We ran HISS on a neutral vacant W site (Va_{W}) in cubic K3WS4 (I-43m, no. 217) (32-atom simulation cell) (remark: doubtful: the average over energy may be far from the value at the Fermi level itself, and can even change the other way) and found that its density of states within about 0.4 eV of the Fermi level is 0.262 states/eV per atom.